DFT results

Ag1 Rh3 Zn4 [P4/mmm, tetragonal] by r²SCAN => net magnetization 0.00 μB per atom
Ba1 Hf1 Se3 [P6_3/mmc, hexagonal] by HSE06+D3 => net magnetization 0.00 μB per atom
Al1 O6 Ta1 Ti1 [P4_2nm, tetragonal] by HSE => net magnetization 0.00 μB per atom
Co1 Cu1 F7 K1 [Imma, orthorhombic] by r²SCAN+U => net magnetization 0.20 μB per atom
LuO(OH) [P21/m] by HSE => net magnetization 0.00 μB per atom
Co1 Cs1 F4 Li1 [F-43m, cubic] by r²SCAN => net magnetization 0.43 μB per atom
F8 Hg1 Na4 Pd1 [Cmmm, orthorhombic] by r²SCAN => net magnetization 0.00 μB per atom
B7 Mo1 Ti1 V1 [R-3m, rhombohedral] by r²SCAN => net magnetization 0.00 μB per atom
Li1 Ni1 O4 Sb1 [Imma, orthorhombic] by r²SCAN+U => net magnetization 0.00 μB per atom
BaMnO(PO4) [C2/m] by r²SCAN+U => net magnetization 0.00 μB per atom
Ca3 N1 Te1 [Pm-3m, cubic] by GGA-PBE => net magnetization 0.00 μB per atom
Cs1 F6 Fe1 Mn1 [Imma, orthorhombic] by r²SCAN => net magnetization 0.00 μB per atom
Cr1 I6 Mn1 Na1 [R3, rhombohedral] by r²SCAN => net magnetization 0.89 μB per atom
La1 Rh1 Sn1 [P-62m, hexagonal] by GGA-PBE => net magnetization 0.00 μB per atom
B2 H6 [C2/m, monoclinic] by r²SCAN+D4 => net magnetization 0.00 μB per atom
ZnFeScO4 [R3m] by r²SCAN+U+rVV10 => net magnetization 0.00 μB per atom